DFT-r2SCAN gives monoclinic HgAu2K6O in C2/m a density of states at the Fermi level with spin-orbit coupling of 0.28 per eV per atom.
r2SCAN+rVV10 gives trigonal K3H2Cl in P-3m1 an electron band mass of 0.55 mₑ.